Computed values

1. NbWCAs in Pmma: PBE calculated bandgap 0.00 eV
2. orthorhombic Cl1 In1 in #63, uniaxial strain ε = -1.2% along [010]: PBEsol calculated bandgap 0.70 eV
3. orthorhombic Nb1 O4 Ta1 in #65, at p = 6 GPa: PBEsol average volume per atom 11.4 A^3/atom
4. SnSi4CGe4 in Cm, +1.6% biaxial strain in the (001) plane, other dimensions held: PET-MAD-S 1.6 (machine-learned potential) energy difference ΔE with respect to the unstrained lattice 6.158 meV per atom, direction-averaged in-plane stress σ_ip (positive for tension) 3.024 GPa
5. trigonal S2 Ti1 in #164, (0001) plane strained biaxially by +3%: PBE+D3(BJ) lattice strain perpendicular to the (0001) planes -1.175 %
6. tetragonal Br1 Cl1 Li6 O2 in #123, (001) plane strained biaxially by -1%: PBEsol lowest zone-center optical phonon frequency (negative if imaginary) 114.8 cm-1
7. monoclinic Ge3 N8 Si3 in #6, sheared by +3% between the [100] and [010] axes: PBEsol m_h* (harmonic average over directions) 1.209 m_e, energy difference ΔE with respect to the unstrained lattice 2.383 meV per atom, σ_shear 2.229 GPa
8. tetragonal F4 Li1 V1 in #109, (100) plane strained biaxially by +2.4%: PBEsol largest on-site spin moment 1.500 Bohr magnetons, energy difference ΔE with respect to the unstrained lattice 4.949 meV per atom, direction-averaged in-plane stress σ_ip (positive for tension) 3.030 GPa
9. Re2O4Cl5 in P1, +0.75% biaxial strain in the (001) plane: PBEsol calculated bandgap 0.58 eV
10. TiPBr in P3m1: LDA (VWN) calculated bandgap 1.05 eV
11. rhombohedral Al1 In2 O6 Sc1 in #146: vdW-DF2 (remark: doubtful) m_h* (harmonic average over directions) 2.207 m_e
12. orthorhombic C1 Fe2 Si1 Y1 in #63: PBE lattice parameter along the a axis 3.748 Å, lattice constant b 10.40 Å, lattice constant c 6.764 Å
13. tetragonal Ge2 Nb1 Si2 W1 in #99: PBEsol calculated bandgap 0.00 eV
14. cubic Ca1 O4 S1 in #216, +2% [111] uniaxial strain, lateral dimensions fixed: PBEsol+D3(BJ) calculated direct band gap 5.396 eV
15. FeCo2Te4 in C2/m, at 10 GPa: PBE DOS within ~0.2 eV of E_F 0.646 states/eV per atom, spin polarization near the Fermi level -0.37 %, largest on-site spin moment 0.498 Bohr magnetons
16. tetragonal Hg2 S1 Te1 in #115, cell parameters taken from Cd2STe: PBEsol (remark: doubtful) VRH shear modulus G 6.50 GPa, E_Hill 18.78 GPa, C11 80.66 GPa, C12 40.95 GPa, C13 52.34 GPa, C33 66.47 GPa
17. monoclinic Al6 Co1 Cu4 Ir1 in #10, at p = 12 GPa: CHGNet 0.3.0 (machine-learned potential) average volume per atom 12.9 A^3/atom
18. MoVP2Br2 in P-6m2: LDA E_f -0.13 eV/atom
19. monoclinic Cd3 S1 Se1 Te1 in #8: PET-OMAD-S (machine-learned potential) (remark: without LO-TO splitting) ω_max(Γ) 265 cm-1
20. Hf4WC5 in R-3m: MACE-MPA-0 (machine-learned potential) average volume per atom 12.1 A^3/atom
21. monoclinic Al1 Ce1 Cu3 Ga1 in #10, (010) plane strained biaxially by -1.2%: PET-OMat-S (machine-learned potential) average volume per atom 16.0 A^3/atom
22. orthorhombic Co1 Rh1 Ru1 Ta1 in #47: LDA average volume per atom 13.2 A^3/atom
23. tetragonal K1 La1 O6 Zr2 in #123: PBEsol m_e* 0.55 m_e
24. InAlO3 in R3c, +1.5% uniaxial strain along [1-100]: PBEsol average volume per atom 10.3 A^3/atom